At the harmonic transition-state theory on r²SCAN+rVV10//rev-vdW-DF2 level, the reaction Ir(acac)3* → Ir(acac)2* + acac* on Ir(111) precovered with 3.7 CO per nm² (1.61 nm² cell, acac: acetylacetonate) (remark: the same calculation in rev-vdW-DF2 missed its lab check on clean surfaces' barriers; any barrier to entering the layer is left out; DFT didn't follow the whole path; may be too fast, as any rise to the separated fragments isn't counted) shows a log10(s_r) at 300 °C, with s_r the reactive sticking coefficient without blocking by the layer of -0.6. According to DD-RSH-CAM, Si on Bi's site in BiSbTe3 (P2/m) (an ordered alloy) has a closest silicon–tellurium distance, charge state -1 of 2.76 Å and an off-center distance of the Si dopant, charge state -1 of 0.02 Å. According to RPBE//rev-vdW-DF2, the reaction Cu(CH3C(CH2)CH3)* → Cu* + CH3C(CH2)CH3* on Al/Cu-terminated θ-CuAl2(101) (remark: this method puts whole depositions too far uphill) has a Δ_rE for separately adsorbed species of 0.09 eV. According to DD-RSH-CAM, a chromium interstitial defect in tetragonal perovskite BaTiO3 (remark: the perfect host is probably unstable at 0 K) has a closest chromium–oxygen distance, charge state +1 of 1.95 Å. According to r²SCAN ΔSCF on r²SCAN+rVV10 geometries, an O atom (in C6H5CoO; bonded to C, and to Ni of the surface) of the adsorbed product of the step CoCp(CO)2 → Co(C5H5)(CO)* + CO* on clean Ni(111) surface (coverage 1.20 × 10¹⁴ cm⁻²) (remark: its lab check passed, but had no case like this; the product may have lower forms) has an O 1s binding energy (referenced to the Fermi level, calibrated to one measured line) of 530.84 eV. According to ωB97M-V/SMD//B3LYP-D4, the first transition state in the aqueous cleavage of the Si-C bond of Si(OH)2-CH2 in the ring Si(OH)2CH2(SiH2CH2) (a cluster model of SiC or SiCO) by HF (3 further explicit waters, etchant at 1 mol/L, associative path; at this point: Si-F forms and H transfer) has a Si-C Wiberg bond order (bond to the leaving group) of 0.78, an IAO-derived charge of the silicon center of 1.69 e, a q_IAO(leaving C) of -1.11 e and a Wiberg bond index (WBI) for the incipient Si–F bond of 0.20. At the PBEsol (partly with r²SCAN force constants) + T-matrix and Boltzmann transport level, a strontium-on-indium substitution in ZnInGaO4 (R3m) (ordered cell, q = -1, no phonon-electron scattering, n_def = 1e20 cm⁻³, isotropic average) (remark: the same calculation in r2SCAN missed its lab check on dopants that give free carriers; the defect's scattering is probably a little low; the real, disordered material conducts heat much less well) shows a lattice thermal conductivity κ_L at 300 K for a boundary mean free path of 20 nm of 5.25 W/m-K, a lattice thermal conductivity κ_L at 300 K for a boundary mean free path of 100 nm of 9.22 W/m-K and a lattice thermal conductivity κ_L at 300 K for a boundary mean free path of 1000 nm of 15.3 W/m-K. At the r²SCAN level, an O atom (bonded to 3 In and 1 Ga at 2.02 to 2.28 Å) in amorphous indium gallium oxide with an atomic In:Ga ratio of 2:1 (pristine structure from quench run 7) (remark: such values missed their lab check; a learned potential made the glass) shows a ¹⁷O C_Q of 1.95 MHz and a η_Q of 0.36. At the r²SCAN level, the complex formed by a nitrogen-on-sulfur substitution and a fluorine-on-sulfur substitution in 2H-MoS2 (2H structure, cell fixed at measured values, net charge 0, local symmetry C_3v) shows an average distance between the defect N atom and 3 neighboring Mo atoms of 1.974 Å, an average distance between the defect F atom and 3 neighboring Mo atoms of 2.267 Å and a net μ_spin of 0 μB. At the r²SCAN+rVV10 level, a C atom (in C2H5; bonded to 2 H and C, and to Hf of the surface) of reacted AlEt3 (split into C4H10Al (on Hf and O) and C2H5 (on Hf)) on bare monoclinic HfO2(001) (coverage 0.95 per nm²) (remark: the surface is metastable, as it has a lower form; other products may be lower) shows a length of the shortest carbon–hydrogen bond of 1.10 Å, a maximum C–H bond length of 1.11 Å, a bond distance R(C–C) of 1.53 Å, an adsorbate–substrate bond distance d(C–Hf) of 2.26 Å and a vertical distance above the highest heavy atom of the adsorbate-free surface of 1.0 Å. According to TASK, the hydrogen interstitial (H_i) in the vicinity of the monolayer MoS2/a-HfO2 interface (on the a-HfO2 side, 0.5 Å from interface 2, bonds: 1 O at charge +1, 1 Hf at charge -1) (remark: one site in one model; shallow levels aren't counted) has an energetically favoured defect charge q throughout the energy gap of single-layer MoS2 of 1 e. According to GGA-PBEsol, Ru (Fm-3m) ((111)[11-2] shear superimposed on a constant hydrostatic tensile stress of 2 GPa, other stress components relaxed, stress and strain relative to the hydrostatic state) has a shear component of the Cauchy stress at an imposed shear strain of 1.4% of 2.11 GPa, a shear component of the Cauchy stress at an imposed shear strain of 3.5% of 5.24 GPa and a shear component of the Cauchy stress at an imposed shear strain of 7% of 10.7 GPa.